| Crystal | Symmetry | Case | Functional | Remark | Result |
|---|---|---|---|---|---|
| TaRu2Rh | P4/mmm | neutral Ta vacancy, 32-atom cell | DFT-r2SCAN | - | electronic DOS in a window of about ±0.4 eV centered on the Fermi energy 1.011 states/eV per atom |
| Nb12Al13Co | P2/m | far pair | DFT (LDA) | - | electronic DOS in a window of about ±0.4 eV centered on the Fermi energy 0.607 states/eV per atom |
| hexagonal NbAuAl | P6<sub>3</sub>/mmc | neutral vacant Nb site (VNb), supercell size: 36 atoms | DFT-r2SCAN | - | electronic DOS in a window of about ±0.4 eV centered on the Fermi energy 0.614 states/eV per atom |
| trigonal Ba<sub>3</sub>YHf<sub>2</sub>O<sub>9</sub> | P-3m1 | neutral vacant Ba site (VBa) (site 2 of 2), supercell size: 30 atoms | HISS+SOC | - | electronic DOS in a window of about ±0.4 eV centered on the Fermi energy 0.533 states/eV per atom |
| rhombohedral Ba<sub>2</sub>AuSi | R3m | neutral vacant Au site (VAu), supercell size: 28 atoms | DFT-PBEsol | - | electronic DOS in a window of about ±0.4 eV centered on the Fermi energy 0.770 states/eV per atom |
| Hf2ZrPd9 | P4/mmm | neutral H interstitial, 24-atom cell | DFT-r2SCAN | doubtful: the average over energy may be far from the value at the Fermi level itself, and can even change the other way | electronic DOS in a window of about ±0.4 eV centered on the Fermi energy 0.278 states/eV per atom |
| Mg2Ir5ZnB2 | P4/mbm | copper atom occupying an iridium lattice site (14-fold site), 1-in-20 replacement | DFT-r2SCAN | - | electronic DOS in a window of about ±0.4 eV centered on the Fermi energy 0.302 states/eV per atom |
| orthorhombic ScPdSi | Pnma | - | DFT-PBEsol | - | electronic DOS in a window of about ±0.4 eV centered on the Fermi energy 0.635 states/eV per atom |
| triclinic Pt<sub>2</sub>Au<sub>2</sub>Cu<sub>3</sub> | P-1 | - | DFT-r2SCAN | - | electronic DOS in a window of about ±0.4 eV centered on the Fermi energy 0.402 states/eV per atom |
| hexagonal SrPtCu<sub>4</sub> | P-6m2 | Pd incorporated on the Cu sublattice (PdCu) (6-fold site), sublattice concentration 1/24 | DFT (LDA) | - | electronic DOS in a window of about ±0.4 eV centered on the Fermi energy 0.287 states/eV per atom |
| tetragonal Ti<sub>2</sub>FeCoSb<sub>2</sub> | I-42d | - | GAM | - | electronic DOS in a window of about ±0.4 eV centered on the Fermi energy 0.893 states/eV per atom; spin polarization around the Fermi energy -46.88 %; largest local magnetic moment (spin contribution) 1.405 μB |
| hexagonal Zr<sub>4</sub>AlC<sub>3</sub> | P6<sub>3</sub>/mmc | neutral vacant C site (VC) (site 2 of 2), supercell size: 48 atoms | DFT-PBEsol | - | electronic DOS in a window of about ±0.4 eV centered on the Fermi energy 0.334 states/eV per atom |
| hexagonal Nb<sub>2</sub>RhAl<sub>3</sub> | P6<sub>3</sub>/mmc | neutral Nb on the Al site (NbAl), supercell size: 36 atoms | DFT-r2SCAN | - | electronic DOS in a window of about ±0.4 eV centered on the Fermi energy 0.546 states/eV per atom |
| rutile iridium(IV) oxide | - | Y incorporated on the Ir sublattice (YIr), sublattice concentration 1/8 | OFR2 | - | electronic DOS in a window of about ±0.4 eV centered on the Fermi energy 0.527 states/eV per atom |
| tetragonal NbMoCr<sub>2</sub>C<sub>2</sub> | P4mm | - | DFT-r2SCAN | - | electronic DOS in a window of about ±0.4 eV centered on the Fermi energy 0.618 states/eV per atom; G<sub>Hill</sub> 161.4 GPa; Young's modulus (Voigt–Reuss–Hill average) 406.2 GPa; elastic modulus C<sub>11</sub> 463.2 GPa; elastic modulus C<sub>12</sub> 202.9 GPa; elastic modulus C<sub>13</sub> 169.1 GPa |
| monoclinic ZrNi<sub>12</sub> | C2/m | Cu incorporated on the Ni sublattice (CuNi) (12-fold site), sublattice concentration 1/24 | DFT-HSE06 | - | electronic DOS in a window of about ±0.4 eV centered on the Fermi energy 0.301 states/eV per atom; spin polarization around the Fermi energy -5.09 %; M<sub>tot</sub> per cell 17.15 μB; largest local magnetic moment (spin contribution) 0.893 μB |
| hexagonal Y<sub>2</sub>Cu<sub>2</sub>Te | P-6m2 | - | TASK | - | electronic DOS in a window of about ±0.4 eV centered on the Fermi energy 0.535 states/eV per atom |
| tetragonal Mn<sub>2</sub>Al | I4/mmm | Co incorporated on the Mn sublattice (CoMn), sublattice concentration 1/18 | DFT (LDA) | - | electronic DOS in a window of about ±0.4 eV centered on the Fermi energy 0.906 states/eV per atom |
| 6R-tantalum(IV) selenide | R3m | Cd incorporated on the Ta sublattice (CdTa) (site 1 of 2), sublattice concentration 1/8 | SCAN+rVV10 | doubtful: the cells may differ in a second way, such as a distortion that only some of them made, so their differences needn't come from the stated change | electronic DOS in a window of about ±0.4 eV centered on the Fermi energy 0.451 states/eV per atom |
| tetragonal NbWO<sub>4</sub> | I4<sub>1</sub>md | neutral vacant W site (VW), supercell size: 36 atoms | HSEsol | - | electronic DOS in a window of about ±0.4 eV centered on the Fermi energy 0.191 states/eV per atom |
| tetragonal MoNiAu<sub>2</sub> | P4mm | Cu incorporated on the Au sublattice (CuAu) (next to 8 Au and 4 Mo), sublattice concentration 1/16 | DFT-HSE06 | doubtful: the cells may differ in a second way, such as a distortion that only some of them made, so their differences needn't come from the stated change | electronic DOS in a window of about ±0.4 eV centered on the Fermi energy 0.446 states/eV per atom |
| TiCu3 | P63/mmc | Li substituting for Cu, 1 in 18 | DFT-r2SCAN | - | electronic DOS in a window of about ±0.4 eV centered on the Fermi energy 0.826 states/eV per atom |
| tetragonal IrCu<sub>2</sub>Al<sub>3</sub> | P4/mmm | neutral Al on the Ir site (AlIr), supercell size: 24 atoms | DFT-PBEsol | - | electronic DOS in a window of about ±0.4 eV centered on the Fermi energy 0.271 states/eV per atom |
| rhombohedral HfSnS<sub>2</sub> | R-3m | neutral vacant S site (VS), supercell size: 36 atoms | DFT-r2SCAN | - | electronic DOS in a window of about ±0.4 eV centered on the Fermi energy 0.444 states/eV per atom |